Calculations on Cd2As2O7 (cadmium diarsenate) (space group P-1) with r²SCAN yield a harmonic average of the effective mass of holes over crystal directions of 1.720 mₑ.
Calculations on Li_i^{0} in Pt4HfS2Se8 (space group P-3m1) (vs. pure elements, 45 atoms/cell) with PET-OMat-S+D3(BJ) (machine-learned potential) yield an E_form of -1.75 eV.